When the reaction O-H* + MoOCl4 → O-MoOCl3* + HCl at a full inhibitor layer of bis(dimethylamino)dimethylsilane (bound by SiMe2(NMe2)2 + H* → SiC4H12N* + C2H7N; 2.1 per nm²), less one molecule per cell, on OH-terminated amorphous SiO₂ (4.1 OH nm⁻²) (1.45 nm² periodic slab, gas held at 10 Pa) is calculated with transition-state theory on rev-vdW-DF2//r2SCAN+rVV10 (remark: not checked against measurements; one patch of a glass that a learned potential made; the reference layer relaxed to a lower form; the slab has a lower form; with estimated vibrations), the log10 of the reverse rate constant in s⁻¹ (400 °C) is 8.6 and the log10 of the reaction probability per collision (400 °C) is -6.5.
When an O atom (bonded to 2 In and 1 Zn at 1.91 to 2.15 Å) in amorphous InZnO_x (In/Zn = 2/1) (melt-quench model no. 2, without defects) is calculated with r2SCAN with semicore states (remark: such values missed their lab check; a learned potential made the glass), the quadrupole coupling C_Q of ¹⁷O is 4.63 MHz.